Simulation summary

HSE06 on r²SCAN geometries predicts that an In atom (neighbours O at 2.05, 2.14, 2.15 and 2.22 Å; nearest metal Zn at 2.91 Å; 2.17 Å from the defect) with the most spin in its sphere at an O vacancy with one H 3.1 Å away (charge 0; as H on metal; the missing O was bonded to 3 In and 1 Zn; the metals nearest to the vacant site are In at 1.8 Å, In at 2.2 Å, In at 2.2 Å, In at 3.4 Å and In at 3.5 Å) in non-crystalline In-Zn oxide of metal composition In:Zn = 2:1 (remark: a learned potential made the glass; the structure isn't a minimum in HSE06; this form is never the stable one in HSE06) has a net s spin on the atom (in its PAW sphere) of 0.039 electrons, a net p spin on the atom (in its PAW sphere) of 0.066 electrons and a net d spin on the atom (in its PAW sphere) of 0.011 electrons.

HSE06 on r²SCAN geometries gives an O atom (neighbours Ga at 1.82 Å (which has 3 O), Ga at 1.82 Å (4 O), Zn at 2.17 Å (4 O); 2.9 Å from the defect) at an O vacancy with one H 2.3 Å away (charge 0; as H on metal; the missing O was bonded to 3 Ga; the metals nearest to the vacant site are Ga at 1.8 Å, Ga at 2.0 Å, Ga at 2.2 Å, Ga at 3.1 Å and Zn at 3.4 Å) in amorphous Ga-Zn oxide (Ga:Zn = 5:1) (remark: a learned potential made the glass; this form is never the stable one in HSE06) a net s spin on the atom (in its PAW sphere) of 0.004 electrons and a net p spin on the atom (in its PAW sphere) of 0.054 electrons.

r2SCAN gives an O atom (neighbours Ga at 1.83 Å (which has 4 O), Ga at 1.87 Å (3 O), Ga at 1.95 Å (5 O); 3.24 Å from the defect) at an O vacancy holding one H (charge 0; as H on metal; the missing O was bonded to 3 Ga; nearest metals Ga at 1.9 Å, Ga at 1.9 Å, Ga at 2.5 Å, Ga at 3.3 Å and Ga at 3.5 Å) in non-crystalline In-Ga oxide of metal composition In:Ga = 1:5 (remark: a learned potential made the glass; this form is never the stable one in HSE06) a net s spin on the atom (in its PAW sphere) of 0.006 electrons and a net p spin on the atom (in its PAW sphere) of 0.042 electrons.

LAK on r²SCAN geometries gives a Zn atom (neighbours O at 1.95, 1.95 and 2.04 Å; H at 1.58 Å; nearest metal Ga at 2.71 Å; 1.58 Å from the defect) at an O vacancy holding one H (charge 0; as H on metal; the missing O was bonded to 1 Ga and 3 Zn; nearest metals Zn at 1.8 Å, Ga at 1.9 Å, Zn at 1.9 Å, Zn at 2.0 Å and Zn at 3.7 Å) in non-crystalline Ga-Zn oxide of metal composition Ga:Zn = 1:1 (remark: a learned potential made the glass; it may ionize in a larger cell; this form is never the stable one in HSE06) a net s spin on the atom (in its PAW sphere) of 0.011 electrons, a net p spin on the atom (in its PAW sphere) of 0.012 electrons and a net d spin on the atom (in its PAW sphere) of 0.005 electrons.